First-principles data

At the r²SCAN level, TaReSi4 (P6422) shows an atomic volume of 13.5 A^3/atom.